Task: estimate the DD-PBE0 on HSE06 geometries result for Mg on Zn's site next to a vacancy of Zn in InGaZnO4 (P2/m) (Ga and Zn ordered in rows, charge -1, spin 1/2, about C1 symmetry, nucleus: Ga with 5 O at 1.87 to 2.15 Å, 1.89 Å from the atom with the most spin) (remark: this charge is never the stable one; the isotropic part lacks core polarization).
Answer: ⁶⁹Ga isotropic hyperfine coupling -95.6 MHz and Ga-69 dipolar hyperfine constant A$_{dip}$ (A∥ = A$_{iso}$ + 2A_dip) -1.05 MHz